Compound, Space group, Case, Functional, Remark, Maximum zone-center phonon frequency (no LO-TO splitting) [cm^-1]
BaNi3Zn2, "P6/mmm, no. 191", -, MACE-MPA-0 (machine-learned potential), without LO-TO splitting, 204
WPd2Ag, P4/mmm, +0.75% biaxial strain in the (001) plane, EAM (force field), without LO-TO splitting, 188